Calculated properties

At the r²SCAN level, SrPd5Ge2 [Immm] shows a superconducting gap of 0.023 meV, a London penetration depth of 56 nm, a coherence length of 3600 nm, a Sommerfeld coefficient with phonon enhancement of 10 mJ/(K² mol of formula units), a states of both spins at Fermi level of 0.40 per eV per atom and a plasma energy of 4.1 eV. At the PBEsol with spin–orbit coupling level, full-Heusler SnNi2Sc shows a superconducting gap of 0.12 meV, a London penetration depth of 61 nm, a coherence length of 420 nm, a Sommerfeld coefficient with phonon enhancement of 8.9 mJ/(K² mol of formula units), a states of both spins at Fermi level of 0.63 per eV per atom and a plasma energy of 3.9 eV.